DFT results

neutral VV center in 3C-SiC with a back Ge atom under (−2, +2, −2)% strain by PBE spin-spin tensor => axial ZFS parameter 1478 MHz, rhombic ZFS parameter 90.9 MHz
gallium-doped GeO2 with a dopant concentration of 10^15 cm⁻³, annealed at 1025 °C after growth at 1150 °C, an anion share of 1 and a hydrogen partial pressure of 10^0 bar by VASP (PBEsol with hybrid band edges) (remark: hydrogen from H2 or its compound with the anion, whichever gives it the lower chemical potential) => acceptor ionisation energy 0.178 eV
hexagonal AuPd2Sc3Sm3 (space group P-62m, hexagonal) by DFT (r2SCAN) => mean atomic volume 24.0 A^3/atom
monoclinic F6K3La (space group P21/c, monoclinic) by DFT (r2SCAN) => total magnetic moment per atom 0.00 μB per atom